Simulation summary

DFT (r2SCAN) predicts that the Mössbauer signal from 193Ir nuclei in Sc5IrBi2 (Pnma, orthorhombic) has a quadrupole splitting (Ir) of 2.40 mm/s, a field gradient Vzz (Ir) of 13.6 ×10²¹ V/m² and a field gradient's asymmetry (Ir) of 0.96.